Calculated properties

r2SCAN+U predicts that rhombohedral barium nickel oxide (Ba₃NiO₄) in R-3 has an in-plane electron effective mass m*ab of 14 m₀.
r2SCAN+rVV10 gives monoclinic iron vanadium selenide (FeVSe₃) in P2₁ a conduction-band effective mass at 14° from [10−1] of 4.7 m₀, an effective electron mass in the b direction of 5.1 m₀ and an electron mass in a direction 34° away from the perpendicular to the b–c plane of 15 m₀.